Task: estimate the HSE06 ΔSCF on r2SCAN+rVV10 geometries result for a surface In atom (bonded to 5 O, and to O of the adsorbate; 1.4 Å below the adsorbate-free surface's top heavy atom; one of 2 alike) beside the adsorbed product of the step OH* + AcOH → OAc* + H2O on OH-terminated bixbyite In$_2$O$_3$(111) with a bridging OH density of 3.4 nm⁻² (θ = 0.56 nm⁻²) (remark: the product may have lower forms).
Answer: In 3d5/2 binding energy shift relative to the substrate peak 0.12 eV

Task: estimate the r2SCAN+rVV10 result for a hexagonal wurtzite Ga$_{0.67}$Sc$_{0.33}$N(0001) slab between the N-terminated (111) surfaces of two ZrN electrodes shorted together (thickness 8 cation layers, zigzag-chain ordering of the minority cation, B1-ZrN strained to the film's in-plane lattice, single domain, abrupt interfaces, P pointing from the first layer to the last) (remark: not checked against measurements; an electrode reconstructed).
Answer: cation ⟨q$_{Bader}$⟩ in cation layer 1 1.69 e, cation ⟨q$_{Bader}$⟩ in cation layer 2 1.71 e, cation ⟨q$_{Bader}$⟩ in cation layer 3 1.70 e, cation ⟨q$_{Bader}$⟩ in cation layer 4 1.70 e, cation ⟨q$_{Bader}$⟩ in cation layer 5 1.70 e and cation ⟨q$_{Bader}$⟩ in cation layer 6 1.70 e

Task: estimate the r2SCAN+rVV10 result for one F atom on free-standing graphene with a trivacancy (at the transition state for passing through).
Answer: net spin magnetic moment μ$_s$ 0.00 μB

Q: What does rev-vdW-DF2//r2SCAN+rVV10 give for the etch step (*GeH)(*Si)2SiH + F2(g) → (*Si)2SiHF + *GeHF (F2 breaking the Si-Ge dimer bond) on Si0.5Ge0.5(100)-(2×1), with one H on each dimer atom (at the Si that starts bonded to H at 1.49, Si at 2.35, Si at 2.36 and Ge at 2.46 Å, whose 2.46 Å bond breaks, 1.22 nm² cell) (remark: not checked against measurements; one random arrangement of the alloy)?
A: The reaction energy from separated reactants to product is -6.76 eV.

Q: What does HSE06 give for a C–Sr defect pair (CO–SrZr) in baddeleyite (zirconium(IV) oxide) (q = +1, S = 1/2, 3-fold coordinated O site with a mean Zr–O distance of 2.09 Å, approximate C1 symmetry) (remark: this charge is never the stable one)?
A: The integrated spin density summed over all C sites is 0.56 electrons, the integrated spin density summed over all O sites is 0.29 electrons, the integrated spin density summed over all Sr sites is 0.01 electrons and the integrated spin density summed over all Zr sites is 0.14 electrons.

Q: What does transition-state theory on r2SCAN+rVV10 give for the reaction Hf-O + HCl → Hf-Cl + H-O of one molecule with one Hf-O bond in Hf$_2$Si$_2$O$_5$N$_2$ in the amorphous state (at one 2.02 Å bond picked for a low transition state, with the attacked Hf bonded to 3 O and 2 N, and the leaving O to 1 Si and 1 Hf at an angle of 104° to the bond) (remark: not checked against measurements; a learned potential made the glass; the search is unsure in glasses with a metal; the attacked bond doesn't fully break; no tunnelling or back reaction)?
A: The log₁₀ k (k in s⁻¹, from the reactant complex, 400 °C) is 12.7, the log10 of the rate in s⁻¹, normalized per bond, at the equilibrium gas loading for 1 bar and 400 °C is 4.0, the log₁₀ k (k in s⁻¹, from the reactant complex, 900 °C) is 12.9 and the log10 of the rate in s⁻¹, normalized per bond, at the equilibrium gas loading for 1 bar and 900 °C is 5.0.

Task: estimate the HSE06 result for H_i point defect near the interface of a-HfO$_2$ on a-SiO$_2$ (3.4 Å from interface 1 in a-SiO$_2$, bonded to 1 O for q = +1 and to 1 Si for q = -1) (remark: one site in one model; a metastable level; this method missed its lab check).
Answer: E(+1/0) − E$_V$, with E$_V$ of amorphous HfO$_2$ 5.30 eV, energy from the +1/0 transition level up to the amorphous HfO$_2$ CBM 0.26 eV, E(+1/0) − E$_V$, with E$_V$ of amorphous SiO$_2$ 6.09 eV, energy from the +1/0 transition level up to the amorphous SiO$_2$ CBM 1.39 eV, E(0/-1) − E$_V$, with E$_V$ of amorphous HfO$_2$ 2.06 eV and energy from the 0/-1 transition level up to the amorphous HfO$_2$ CBM 3.50 eV

Task: estimate the r2SCAN ΔSCF result for an O atom (neighbours Zn at 1.90 Å (which has 4 O), Zn at 1.96 Å (4 O), Zn at 1.97 Å (3 O), In at 2.19 Å (6 O); H at 2.14 Å; 2.02 Å from the defect) at an O vacancy with one H 3.1 Å away (charge -1; as H on metal; the missing O was bonded to 1 Ga and 2 Zn; the metals nearest to the vacant site are Zn at 1.6 Å, Ga at 1.6 Å, Zn at 2.2 Å, Zn at 2.6 Å and In at 3.3 Å) in amorphous indium gallium zinc oxide with an atomic ratio of In:Ga:Zn = 2:1:1 (remark: not checked against measurements; a learned potential made the glass; the structure isn't a minimum in HSE06; it may ionize in a larger cell; metals trap two of the electrons, and in HSE06 such forms are almost never as stable as charge +1; without the cell's charged background, about 0.2 eV higher per unit of positive charge).
Answer: ΔBE(O 1s) relative to the O mean in the defect-free film -0.45 eV